DFT results

Formula	Space group	Theory	Lowest zone-centre optic mode frequency (negative when imaginary) [cm⁻¹]	⟨ε∞⟩	Zero-frequency electronic refractive index (directional average)	Δn (ne − no)
TaGaSr2O6	I4/m	DFT (PBEsol)	13.87	4.560	2.135	0.015